Computed values

Formula, System, Method, Remark, ΔG‡ at 25 °C (maximum rise in G from the reactants or any prior on- or off-path minimum) [kJ/mol], per-bond log10 TST rate (rate in s⁻¹) for 1 M preassociated etchant at T = 25 °C
Si–Si bond scission in SiHF2-SiH3 (Si cluster model) by aqueous F⁻ in the presence of NH4⁺, "3 extra explicit H2O, [preassociated etchant] = 1 M, associative mechanism", PBE0-D3(BJ)/SMD//B3LYP-D4, this method missed its lab check, 78.0, -0.9